{"compound": "monoclinic HfO2", "system": "F-Zr pair (FO–ZrHf), charge 0, spin 1/2, on the O site with 3 Hf at a mean 2.08 Å, about C1 symmetry, nucleus: Hf with 7 O at 2.04 to 2.25 Å, 5.79 Å from the atom with the most spin", "method": "r2SCAN on HSE06 geometries", "remark": "hardly checked against measurements for such a metal; the isotropic part lacks core polarization", "isotropic component of the ¹⁷⁷Hf hyperfine tensor [MHz]": 5.35, "¹⁷⁷Hf dipolar HFC A_dip (A∥ = A_iso + 2A_dip) [MHz]": -0.20}
{"compound": "HfO4Zr", "space_group": "Pc, monoclinic", "system": "W-H pair (W_Hf–H_i), polar orthorhombic phase, Hf and Zr in alternate (001) planes, charge +1, spin 1, about C1 symmetry, nucleus: Hf with 7 O at 2.04 to 2.24 Å, 3.42 Å from the atom with the most spin", "method": "r2SCAN on HSE06 geometries", "remark": "hardly checked against measurements for such a metal; the isotropic part lacks core polarization", "isotropic component of the ¹⁷⁷Hf hyperfine tensor [MHz]": 9.31, "¹⁷⁷Hf dipolar HFC A_dip (A∥ = A_iso + 2A_dip) [MHz]": 0.39}